First-principles data

Crystal & Symmetry & Case & Functional & Remark & IP [eV] \\
\hline
Ag$_3$PSe$_4$ & Pmn2$_1$ & (100) surface plane, film 3.9 angstroms in thickness & rVV10 & - & 5.4 \\
strontium polonide (SrPo) & Fm-3m & (001) surface plane, film 6.8 angstroms in thickness & DFT (LDA) & - & 5.1 \\
GaAlNAs & Pmn2$_1$ & (100) surface plane, film 6.9 angstroms in thickness & DFT-HSE06 & - & 5.6 \\
Ag$_2$SiSeTe$_2$ & Cmc2$_1$ & (010) surface plane, film 3.7 angstroms in thickness & DFT-HSE06 & - & 5.8 \\
La$_5$PAs$_4$ & Immm & (010) surface plane, film 12.2 angstroms in thickness & r²SCAN+D3(BJ)-ATM & - & 3.8 \\
WMoS$_3$Se & - & two-dimensional crystal & DFT-r2SCAN & doubtful & 6.1 \\
YTaN$_2$O & Pmc2$_1$ & (110) surface plane, film 9.4 angstroms in thickness & optB86b-vdW & - & 6.0 \\
Sc$_3$InN$_4$ & Pmmn & (001) surface plane, film 12.7 angstroms in thickness & TASK & - & 4.2 \\
Na$_2$TlAs & P2$_1$/m & (010) surface plane, film 9.1 angstroms in thickness & optPBE-vdW & - & 3.5 \\
LuHOSe & P2$_1$/m & (100) surface plane, film 10.1 angstroms in thickness & DFT-r2SCAN & - & 5.4 \\
BaCuBSe$_3$ & C2/m & (100) surface plane, film 15.4 angstroms in thickness & DFT-HSE06 & doubtful: the cells may differ in a second way, such as a distortion that only some of them made, so their differences needn't come from the stated change & 4.4 \\
Hf2SnSe6 & - & sheet & DFT-HSE06 & - & 6.4 \\
In$_2$GeSTe$_2$ & I4mm & (100) surface plane, film 8.4 angstroms in thickness & DFT-r2SCAN & - & 4.5 \\
Na$_5$Cl$_4$Br & C2/m & (010) surface plane, film 8.0 angstroms in thickness & DFT-HSE06 & - & 7.0 \\
monoclinic TaMo₃ReS₁₀ & Cm, #8 & 2D form, 2 layers & rVV10 & doubtful & 5.2 \\
CdSnZn$_2$Te$_4$ & I-4 & (100) surface plane, film 9.8 angstroms in thickness & r²SCAN+rVV10 & - & 5.3 \\
Tl$_2$ZrBr$_6$ & C2/m & (110) surface plane, film 11.9 angstroms in thickness & optB88-vdW & doubtful: the cells may differ in a second way, such as a distortion that only some of them made, so their differences needn't come from the stated change & 6.9 \\
CdAt2 & R-3m & sheet, 1 layer & HSE06+D3 & - & 6.4 \\
Sr$_3$Al$_2$Sn$_4$ & C2/m & (010) surface plane, film 4.5 angstroms in thickness & DFT-HSE06 & doubtful: this k-mesh is coarse for a metal & 3.6 \\
RbNaPb2As2 & P3m1 & (11-20) surface, 4.3 Å film & DFT-HSE06 & - & 3.1 \\
MgHgZn$_2$Te$_4$ & P3m1 & (11-20) surface plane, film 6.6 angstroms in thickness & DFT-HSE06 & - & 5.9 \\
Br$_4$Cl$_2$RuTl$_2$ & C2/m, #12 & (110) facet, 11.3 Å film & HISS & - & 7.3 \\
CaZnTeO5 & C2/c & (110) surface, 10.1 Å film & BEEF-vdW & - & 6.4 \\
In4P3Sb & R3m & (11-20) surface, 10.7 Å film & DFT-r2SCAN & - & 5.1 \\
KCdAs & P4/nmm & (100) surface, 4.5 Å film & optB88-vdW & - & 2.3 \\
Cd$_5$S$_2$Se$_3$ & R3m & (11-20) surface plane, film 6.3 angstroms in thickness & DFT-PBEsol & - & 5.7 \\
HPN$_2$ & P2$_1$2$_1$2$_1$ & (100) surface plane, film 9.3 angstroms in thickness & DFT (LDA) & - & 6.2 \\
BiSF & P3m1 & two-dimensional crystal, number of layers: 2 & rev-vdW-DF2 & doubtful & 7.2 \\
InGa$_2$BAs$_4$ & R3m & (11-20) surface plane, film 7.8 angstroms in thickness & DFT-PBEsol & - & 4.9 \\
La$_3$ScO$_6$ & Amm2 & (010) surface plane, film 14.0 angstroms in thickness & DFT-HSE06 & doubtful: the cell's symmetry or starting geometry may have kept it from a lower structure & 5.3 \\
Ba2SnBi2 & Cmc21 & (100) surface, 9.4 Å film & DFT-HSE06 & - & 3.1 \\
InAl$_4$P$_5$ & I-4 & (100) surface plane, film 4.4 angstroms in thickness & HISS & - & 6.3 \\